Computed values

bare tungsten(110), reaction Mo(C6H6)2 → Mo(C6H6)* + C6H6* at a full inhibitor layer of butanethiol (bound by BuSH → C4H9* + S* + ½ H2; 2.7 per nm²), A = 1.48 nm² per cell / optB88-vdW//r2SCAN+rVV10 (remark: not checked against measurements; from a constrained structure, not a true saddle; the inhibitors move aside, over an unknown barrier) / activation barrier relative to the adsorbed state: 2.13 eV
second transition state in the aqueous cleavage of the Si-Ge bond of Si(OSiH3)3-GeH3 (a cluster model of SiGe under its native oxide) by water, 3 further explicit waters, in pure water, associative path; at this point: Si-Ge breaks and H transfer / B3LYP-D4/C-PCM / Si-Ge bond distance (bond to the leaving group): 3.091 angstrom / magnitude of the imaginary wavenumber: 131 cm^-1
Nb_2 cluster on an h-BN monolayer, most stable structure located, not reacted with the substrate / rev-vdW-DF2 (remark: the same calculation in r2SCAN+rVV10 missed its lab check) / E_b/n relative to isolated adatoms (positive = attractive): 2.17 eV / energy required to detach a single atom from the cluster onto the bare surface as an isolated adatom: 4.34 eV / formation energy per atom relative to the bulk metal: 4.12 eV
bare Cu(111), MoO2Cl2 adsorbed on a full inhibitor layer of ethanol (bound by EtOH → C2H5O* + ½ H2; 4.7 per nm²), less one molecule per cell,, 1.48 nm² cell / r2SCAN+rVV10 (remark: a better pose may have been missed; the inhibitors move aside, over an unknown barrier) / shortest distance from the molecule's Cl to the surface's Cu: 2.38 angstrom / shortest distance from the molecule's O to the surface's Cu: 2.00 angstrom / shortest distance from the molecule's Mo to the surface's Cu: 2.56 angstrom / vertical distance of the precursor's Mo above the undisturbed layer's highest heavy atom: -1.0 angstrom / q_Bader of the adsorbed molecule: -0.98 e
amorphous In-Zn oxide (In:Zn = 1:3), H atom (neighbours Zn at 1.63 Å (which has 3 O), Zn at 1.70 Å (3 O); nearest O at 2.42 and 2.44 Å) at interstitial H (charge 0; as H on metal; nearest metals Zn at 1.6 Å, Zn at 1.7 Å, Zn at 2.8 Å, In at 2.9 Å and Zn at 3.4 Å) / HSE06 on r2SCAN geometries (remark: a learned potential made the glass; the structure isn't a minimum in HSE06; this form is never the stable one in HSE06) / Fermi contact term of the ¹H hyperfine interaction: 427 MHz / principal value of A(¹H) with the smallest magnitude: 426 MHz / principal hyperfine parameter A_ii of ¹H (second largest in magnitude): 427 MHz / ¹H hyperfine interaction along the principal axis of strongest coupling: 429 MHz
SiBr₄ on OH/H-terminated Si(100)-(2×1), one of each per dimer, with the OH groups all on one side of the dimer row, adsorbed as the whole molecule, 0.85 per square nanometre / r2SCAN+rVV10 / distortion energy of the surface on adsorption: 0.04 eV / E(adsorbate in adsorbed geometry) − E(relaxed free adsorbate): 0.01 eV / adsorbate-surface interaction energy E_int at the adsorbed geometry: -0.51 eV / E_c^nl contribution to E_ads: -0.31 eV / zero-point energy change upon adsorption (ΔZPE): 0.01 eV / highest-frequency harmonic mode of the adsorbate: 487 cm^-1
one Bi atom on free-standing monolayer 1H-WS2 with two neighbouring empty S columns / HSE06+rVV10 on r2SCAN+rVV10 geometries (remark: not checked against measurements) / ΔE‡ for passage through the sheet, relative to the landing site: 4.20 eV
trimethylsilylated amorphous SiO₂ (2.1 OSi(CH3)3 nm⁻², 2.1 OH nm⁻²), etch step (*O)3Si(OSi(CH3)3) + HF(g) → (*O)3SiF + Si(CH3)3(OH)(g) (HF replacing OSi(CH3)3), four-coordinate Si site, Si-O = 1.59/1.61/1.65/1.65 Å in the initial state, 1.59 Å bond dissociates, 1.45 nm² periodic cell / transition-state theory on HSE06-D3(BJ)//r2SCAN+rVV10 with a CCSD(T) cluster correction (remark: r2SCAN+rVV10 missed its lab check on barriers; one patch of a glass that a learned potential made; one site of one small amorphous model) / base-10 logarithm of the reaction rate in s⁻¹ per unoccupied site, starting from the gaseous reactant at 1 Torr and 25 °C: -12.5 / base-10 logarithm of the reaction rate in s⁻¹ per unoccupied site, starting from the gaseous reactant at 1 Torr and 250 °C: -6.0 / base-10 logarithm of the reaction rate in s⁻¹ per unoccupied site, starting from the gaseous reactant at 1 Torr and 600 °C: -2.5 / common logarithm of the rate coefficient in s⁻¹ for crossing the barrier from the adsorbed state at 25 °C: -8.0 / common logarithm of the rate coefficient in s⁻¹ for crossing the barrier from the adsorbed state at 250 °C: 0.9 / common logarithm of the rate coefficient in s⁻¹ for crossing the barrier from the adsorbed state at 600 °C: 5.7
Mo2N (space group I41/amd), Ni migration by the vacancy mechanism, on Mo's site, paired with a vacancy of Mo / r²SCAN / Q_B(Ni, TS) from Bader charge analysis: 0.18 e / μ(Ni) at the transition state: 0.27 μ_B / relaxation volume ΔV_rel at the transition state: -2.0 Å3 / shortest Ni–N separation in the transition-state geometry: 1.97 angstrom / shortest Ni–Mo separation in the transition-state geometry: 2.45 angstrom
gas-phase Si₂H₆ activation by IrCl(CO)₃ through oxidative addition to yield Ir(SiH₃)₂Cl(CO)₃ / transition-state theory with Eckart tunneling on CCSD(T)//ωB97X-D3(BJ) (remark: the same calculation in ωB97M-V missed its lab check on rates; may be far slower at low pressure; its basis overbinds saddles with such heavy atoms, so the barrier is probably too low) / log10 of the high-pressure-limit rate constant (cm³ molecule⁻¹ s⁻¹) at 100 °C: -21.9 / log10 of the high-pressure-limit rate constant (cm³ molecule⁻¹ s⁻¹) at 200 °C: -20.4 / log10 of the high-pressure-limit rate constant (cm³ molecule⁻¹ s⁻¹) at 300 °C: -19.3 / log10 of the high-pressure-limit rate constant (cm³ molecule⁻¹ s⁻¹) at 400 °C: -18.6
disilicon dinitride oxide (Si₂ON₂) (space group Cmc2₁), Au interstitial (Auᵢ), using elemental reference phases for the atomic chemical potentials / HSE06 (remark: a lower state may be missing; not checked against measurements) / energy of defect formation with the Fermi level at the gap centre: 4.18 eV / thermodynamically stable charge state at E_F = E_VBM + E_g/2: 1 e / E_form at the VBM (q = +1): 0.88 eV / E_form at the VBM (q = 0): 4.58 eV / E_form at the VBM (q = -1): 8.63 eV
Cu4Al (space group P213) / rev-vdW-DF2 / ΔH_f: -0.1 eV atom⁻¹
Y substituting for Al at the (10-14) twin boundary in corundum Al2O3, substituting on the most compressed Al site, charge 0, one solute atom per 0.67 nm² / r²SCAN (remark: not checked against measurements) / segregation energy E_seg (zero: solute substituting in bulk Al₂O₃, negative: bound): 0.47 eV
am-InGaZnO₄, O atom (neighbours Ga at 1.84 Å (which has 3 O), Zn at 1.95 Å (4 O), Zn at 2.09 Å (4 O), In at 2.56 Å (6 O); 3.19 Å from the defect) at an O vacancy (charge +1; the missing O was bonded to 1 Ga and 2 Zn; nearest metals Ga at 1.7 Å, Zn at 2.1 Å, Zn at 2.4 Å, Ga at 3.2 Å and Ga at 3.4 Å) / LAK on r2SCAN geometries (remark: not checked against measurements; a learned potential made the glass; it may ionize in a larger cell; this form is never the stable one in HSE06) / isotropic ¹⁷O hyperfine constant a_iso: -56.5 MHz / smallest-magnitude ¹⁷O A-tensor principal component: -45.5 MHz / oxygen-17 principal hyperfine parameter A of intermediate magnitude: -45.8 MHz / ¹⁷O HFC tensor principal value of greatest magnitude: -78.1 MHz
gas-phase reaction SnF3Cl → SnF3 + Cl / PBE0-D3(BJ) / bond dissociation enthalpy at 298 K: 343.7 kJ mol⁻¹ / reaction entropy ΔS_r (298 K, 1 bar): 135 J/(mol K)
Ni + W system (two neutral atoms in free space), zero of energy at infinitely separated atoms, lowest electronic state obtained / scalar-relativistic CCSD(T) (remark: not checked against measurements; lacks spin-orbit coupling, which matters here; less sure, as one determinant describes the pair poorly) / V(r = 1 Å): 134.1 eV / V(r = 1.1 Å): 79.42 eV / V(r = 1.2 Å): 46.85 eV / V(r = 1.6 Å): 4.293 eV / V(r = 2 Å): -1.403 eV
protonation of adsorbed acac by H₂O₂* to form Hacac* and OOH* on Ir(111), Hacac: acetylacetone (enol), acac: acetylacetonate / harmonic transition-state theory on r2SCAN+rVV10//rev-vdW-DF2 (remark: the same calculation in rev-vdW-DF2 missed its lab check on barriers; a lower minimum than the products' lies just after the saddle) / log10 of the site-normalized backward rate constant in s⁻¹ at unit coverages, 300 °C: 13.1
elementary step CH₃CH₂CH₂* → CH₃CHCH₂* + H* over the silicon-terminated (021) facet of C49-phase TiSi₂ (axis convention a < c < b) / harmonic transition-state theory on r2SCAN+rVV10//rev-vdW-DF2 (remark: the same calculation in rev-vdW-DF2 missed its lab check on barriers) / log10(k_1/s⁻¹), forward step, T = 200 °C: -2.9 / log10(k_1/s⁻¹), forward step, T = 300 °C: -0.2 / log10(k_1/s⁻¹), forward step, T = 400 °C: 1.7 / log10 of the site-normalized backward rate constant in s⁻¹ at unit coverages, 300 °C: 1.8
the first intermediate in the aqueous cleavage of the Si-O bond of Si(CH3)(OH)2-OH (a cluster model of a low-k organosilicate) by HF with H3O⁺, 3 further explicit waters, etchant at 1 mol/L, its parts already together, associative path; at this point: adduct / B3LYP-D4/C-PCM / Si-O bond distance (bond to the leaving group): 1.668 angstrom / silicon–fluorine distance in the new bond: 1.707 angstrom / ∠(new ligand–central atom–leaving group): 94 deg
O vacancy with added S near the amorphous HfO₂/amorphous In₂O₃ interface, 0.6 Å into the a-In₂O₃ from interface 1 / r²SCAN (remark: one site in one model; one charge is only metastable; the glass itself may hold the carrier; includes a wider rearrangement of the stack; the same calculation in HSE06 missed its lab check) / defect level (+2/+1) above E_V of a-In₂O₃: 1.55 eV
nickel (Ni) (space group Fm-3m), solute element Cd at the (111)-oriented free surface, stepped (557) surface, no reconstruction, close-packed A steps separated by 12.0 Å terraces, one step-edge Ni replaced by Cd every 7.3 Å along the edge / PBEsol (remark: converged only to about 0.04 eV) / WF shift vs. the pristine surface: -0.13 eV
Rh (space group Fm-3m), free-standing 1.1 nm thick (111) film, 5 atomic layers, with 8 O atoms/nm² adsorbed in an ordered layer on the top face, 300 K, current along [10-1] / r²SCAN (remark: not checked against measurements; magnetic here, unlike the bulk, perhaps spuriously; functionals differ widely on its moments) / Sharvin conductance per unit width: 21.4 G₀/nm / specific ballistic conductance G_b/A: 1.51 ×10¹⁵ S/m² / area-normalized ballistic conductance relative to bulk: 0.654 / σ/σ_bulk in the constant relaxation time approximation with τ = τ_bulk: 0.452 / relative contribution of the majority spin channel to the total ballistic conductance: 49 % / ballistic conductance ratio G/G_clean (same crystallographic direction): 0.854
C (space group Fd-3m), Pd on C's site, charge +1, 1 unpaired electron, no free-carrier scattering, 1e20 defects/cm³ / r2SCAN + T-matrix and Boltzmann transport (remark: this method missed its lab check on dopants that give free carriers; leaves out scattering by the defect's spin or reorientation; rough, as its spin state depends on the k-points) / LTC at 300 K with a 20 nm boundary MFP: 61.0 W/mK / LTC at 300 K with a 100 nm boundary MFP: 157 W/mK / LTC at 300 K with a 1000 nm boundary MFP: 272 W/mK
Pca2_1 HfO₂ (101) slab in vacuum (6 cation layers), polar c axis, OH⁻ groups added to the positive face and H⁺ ions to the negative face, 1 of each per 36 Å² surface cell / r2SCAN+rVV10 (remark: not checked against measurements; sensitive to the arrangement of H) / vacuum level on the side the polarization points toward minus that on the opposite side: 0.12 eV / ionisation potential shift relative to the clean slab (measured from the bulk valence band maximum, averaged over the two faces): -0.41 eV
TiN(100) (clean surface), surface Ti atom (bonded to 5 N, and to O of the adsorbate; 0.3 Å above the adsorbate-free surface's top heavy atom; one of 4 alike) beside intact adsorbed RuO4, θ = 0.86 nm⁻² / r2SCAN+rVV10 (remark: partly dissociated, with a bond stretched by over 18%) / minimum Ti–N bond length: 2.09 angstrom / longest Ti-N bond distance: 2.46 angstrom / Ti–O(ads) bond length: 1.73 angstrom
gas-phase dissociation triaz → (CH3)2CHNN + NiPr, parent molecule: the neutral radical of the 1,3-diisopropyltriazenido ligand / B2GP-PLYP-D3(BJ)//ωB97X-D3(BJ) (remark: not checked against measurements) / bond dissociation energy at 0 K: 1.53 eV
reaction Hf(N(CH3)2)2N* → Hf(N(CH3)2)N* + N(CH3)2* on Hf/N-terminated HfN(100) / RPBE//rev-vdW-DF2 (remark: the saddle has no imaginary mode on a rigid slab; the program warned about an electronic state) / activation energy (E_a) relative to the adsorbed reactant state: 1.41 eV
Br in place of one Si atom 3.0 Å below the Co/Si-terminated CoSi(100) surface / r2SCAN+rVV10 on rescaled rev-vdW-DF2 geometries (remark: the same calculation in rev-vdW-DF2 missed its lab check on pure metals; the slab may have a lower magnetic state) / segregation energy ΔE_seg referenced to a like site 4.4 Å beneath the surface (negative values favour this site): -0.43 eV
amorphous In-Ga-O with In:Ga = 2:1, O atom (neighbours Ga at 1.85 Å (which has 4 O), Ga at 1.86 Å (3 O), In at 2.14 Å (5 O); 3.01 Å from the defect) at an O vacancy (charge +1; the missing O was bonded to 1 In and 2 Ga; nearest metals Ga at 2.1 Å, Ga at 2.5 Å, In at 2.6 Å, In at 3.3 Å and Ga at 3.3 Å) / r²SCAN (remark: not checked against measurements; a learned potential made the glass; it may ionize in a larger cell; this form is never the stable one in HSE06) / isotropic ¹⁷O hyperfine constant a_iso: -71.4 MHz / smallest-magnitude ¹⁷O A-tensor principal component: -65.5 MHz / oxygen-17 principal hyperfine parameter A of intermediate magnitude: -65.9 MHz / ¹⁷O HFC tensor principal value of greatest magnitude: -82.8 MHz
gas-phase reaction Zr(NMe2)3(OiPr) → Zr(NMe2)3 + OiPr / ωB97M-V//PBE0-D3(BJ) (remark: not checked against measurements) / bond dissociation enthalpy at 298 K: 492.2 kJ mol⁻¹ / reaction Gibbs free energy at 298 K and 1 bar: 442 kJ mol⁻¹ / reaction Gibbs free energy at 500 K and 1 bar: 404 kJ mol⁻¹ / reaction Gibbs free energy at 700 K and 1 bar: 366 kJ mol⁻¹
amorphous oxide with a metal composition of In:Ga:Zn = 5:1:3, Zn atom (bonded to 4 O; 3.92 Å from the defect) at an O vacancy (charge 0; the missing O was bonded to 2 In, 1 Ga and 1 Zn; nearest metals Ga at 1.7 Å, Zn at 1.7 Å, In at 2.5 Å, In at 3.0 Å and Ga at 3.5 Å) / HSE06 on r2SCAN geometries (remark: such values missed their lab check; a learned potential made the glass) / ⁶⁷Zn quadrupolar coupling constant C_Q: 21.2 MHz
V_O with 2 N substituted for 2 adjacent O near the amorphous SiO₂/amorphous InGaZnO₄ interface (model 2), 0.5 Å into the a-InGaZnO₄ from interface 1 / r²SCAN (remark: one site in one model; the glass itself may hold the carrier; the same calculation in HSE06 missed its lab check) / defect level (+1/0) above E_V of a-InGaZnO₄: 0.97 eV